First-principles data

GGA-PBE run on monoclinic bismuth antimonide (space group #11), -2% axial strain in the [001] direction finished: longest distance from Bi to its first shell of neighbours = 3.492 Å, mean transverse strain = 0.280 %
GGA-PBE run on monoclinic In₂PtBi₂ (space group #15), biaxial ε_∥ = +1.2%, (001) plane finished: longest distance from Bi to its first shell of neighbours = 2.953 Å, strain normal to the (001) plane = -1.118 %
r²SCAN run on orthorhombic Ga₆SbBi₅ (space group #25), +1.6% axial strain in the [100] direction finished: longest distance from Bi to its first shell of neighbours = 2.757 Å, mean transverse strain = -0.424 %
GGA-PBEsol run on MgBi2TiO6 (space group R-3), +1.5% biaxial strain in the (0001) plane, other dimensions held (remark: doubtful) finished: longest distance from Bi to its first shell of neighbours = 2.404 Å
GGA-PBEsol run on monoclinic Ni₃Sn₂Bi₂ (space group #12), biaxial ε_∥ = -2%, (010) plane finished: longest distance from Bi to its first shell of neighbours = 2.751 Å, strain normal to the (010) plane = 2.051 %
PBE+D3(BJ) run on demicheleite-(Cl) (BiSCl) (space group Pnma) finished: longest distance from Bi to its first shell of neighbours = 2.919 Å
GGA-PBE run on GeBiSbTe4 (space group P2), -1.2% biaxial strain in the (001) plane finished: longest distance from Bi to its first shell of neighbours = 3.428 Å, strain normal to the (001) plane = 1.089 %
PBE+D3(BJ) run on monoclinic Bi₄Te₃SSe₂ (space group #6), -1% axial strain in the [001] direction finished: longest distance from Bi to its first shell of neighbours = 3.259 Å, mean transverse strain = 0.274 %
PBE+D3(BJ) run on monoclinic BiVS₄ (space group #10), +1.5% axial strain in the [010] direction finished: longest distance from Bi to its first shell of neighbours = 2.724 Å, mean transverse strain = -0.310 %
GGA-PBE run on orthorhombic CuBiSCl₂ (space group #63) finished: longest distance from Bi to its first shell of neighbours = 3.228 Å
GGA-PBEsol run on orthorhombic Sr₂BiTaO₆ (space group #38), biaxial ε_∥ = +1%, (010) plane finished: longest distance from Bi to its first shell of neighbours = 2.370 Å, strain normal to the (010) plane = -0.882 %
GGA-PBE run on β-BiPd, +1% axial strain in the [100] direction finished: longest distance from Bi to its first shell of neighbours = 3.284 Å, mean transverse strain = -0.437 %
GGA-PBEsol run on orthorhombic ZnBi (space group #61), biaxial ε_∥ = +1.6%, (001) plane finished: longest distance from Bi to its first shell of neighbours = 3.023 Å, strain normal to the (001) plane = -1.490 %
GGA-PBEsol run on Ba2BiTaO6 (space group C2/m), -0.5% biaxial strain in the (100) plane finished: longest distance from Bi to its first shell of neighbours = 2.350 Å, strain normal to the (100) plane = 0.338 %
GGA-PBE run on monoclinic NaBiO₂ (space group #15), +0.75% axial strain in the [001] direction finished: longest distance from Bi to its first shell of neighbours = 2.399 Å, mean transverse strain = -0.236 %
GGA-PBEsol run on orthorhombic In₂Al₂PBi₃ (space group #25), biaxial ε_∥ = +2.4%, (010) plane finished: longest distance from Bi to its first shell of neighbours = 2.904 Å, strain normal to the (010) plane = -1.827 %
r²SCAN run on monoclinic barium bismuthate (space group #12), biaxial ε_∥ = +1.5%, (001) plane finished: longest distance from Bi to its first shell of neighbours = 2.319 Å, strain normal to the (001) plane = -1.363 %
GGA-PBE run on monoclinic Ge₂BiSb₃Te₈ (space group #8), at 3 gigapascals finished: longest distance from Bi to its first shell of neighbours = 3.244 Å, change in volume = -6.492 %
GGA-PBEsol run on Li3Al2Bi2 (space group C2/m), -1.6% biaxial strain in the (100) plane finished: longest distance from Bi to its first shell of neighbours = 2.964 Å, strain normal to the (100) plane = 1.393 %
GGA-PBEsol run on monoclinic In₂SbBi (space group #11), biaxial ε_∥ = +2.4%, (001) plane finished: longest distance from Bi to its first shell of neighbours = 3.113 Å, strain normal to the (001) plane = -2.656 %
PBE+D3(BJ) run on monoclinic Bi₂Sb₂Se₃Te₃ (space group #8), biaxial ε_∥ = +1.5%, (001) plane finished: longest distance from Bi to its first shell of neighbours = 3.207 Å, strain normal to the (001) plane = -1.315 %
GGA-PBEsol run on orthorhombic bismuth antimonate (space group #65), biaxial ε_∥ = +0.8%, (001) plane finished: longest distance from Bi to its first shell of neighbours = 2.410 Å, strain normal to the (001) plane = -0.573 %
GGA-PBEsol run on Cs3Bi2 (space group C2/c), +0.5% uniaxial strain along [100] finished: longest distance from Bi to its first shell of neighbours = 2.940 Å, mean transverse strain = -0.155 %
GGA-PBEsol run on Bi-IV (space group Cmce), -1.5% biaxial strain in the (100) plane finished: longest distance from Bi to its first shell of neighbours = 3.729 Å, strain normal to the (100) plane = 1.900 %
PBE+D3(BJ) run on CuBiSe2 (space group Pmmn), +2.4% biaxial strain in the (010) plane finished: longest distance from Bi to its first shell of neighbours = 3.095 Å
GGA-PBE run on orthorhombic Ba₂ZnAsBi (space group #46) finished: longest distance from Bi to its first shell of neighbours = 2.905 Å
GGA-PBEsol run on monoclinic AuCo₂BiO₄ (space group #12), biaxial ε_∥ = -2%, (001) plane finished: longest distance from Bi to its first shell of neighbours = 2.301 Å, strain normal to the (001) plane = 1.664 %
PBE+D3(BJ) run on monoclinic BiAsSb₆Se₁₂ (space group #6), biaxial ε_∥ = +1%, (001) plane finished: longest distance from Bi to its first shell of neighbours = 2.976 Å, strain normal to the (001) plane = -1.051 %
GGA-PBE run on orthorhombic K₂AgBi (space group #63), +0.75% axial strain in the [100] direction finished: longest distance from Bi to its first shell of neighbours = 2.820 Å, mean transverse strain = -0.105 %
GGA-PBE run on orthorhombic bismuth indate (space group #62), biaxial ε_∥ = +1%, (001) plane finished: longest distance from Bi to its first shell of neighbours = 2.288 Å, strain normal to the (001) plane = -0.927 %
GGA-PBEsol run on α-BiB3O6 (space group C2) finished: longest distance from Bi to its first shell of neighbours = 2.595 Å
GGA-PBE run on mullite-type Bi₂Al₄O₉, +1% axial strain in the [010] direction finished: longest distance from Bi to its first shell of neighbours = 2.434 Å, mean transverse strain = -0.276 %